First-principles data

formula  symmetry  functional  result
FrTiCl3  C2/m  r²SCAN+U+rVV10  electron DOS mass mde 13 m_0; conduction band effective density of states Nc at 300 K 1.2e+21 cm⁻³; energy separation to the next conduction band of the same spin 0.03 eV; effective mass of holes 41 m_0; density of states effective mass of holes 20 m_0; effective density of states in the valence band at 300 K 2.3e+21 cm⁻³
La2Au3GaAl4 intermetallic  P-4m2  r²SCAN  ε′(633 nm) -0.67; imaginary dielectric function ε2(633 nm) 16